DFT results

With DFT-r2SCAN, we obtain for Ti2CoP (P21/m) a net magnetic moment μ of 0.0 μB/atom.

Calculations on Ag2HgSnTe2Se2 (C2) with r2SCAN+rVV10 yield a stiffness coefficient c$_{46}$ of 0.0 GPa.